Calculations on Ta in Fm-3m, No. 225 with PBEsol yield an electronic DOS in a window of about ±0.2 eV centered on the Fermi energy of 1.200 states/eV per atom and an average Fermi velocity of 5.716 10⁵ m/s.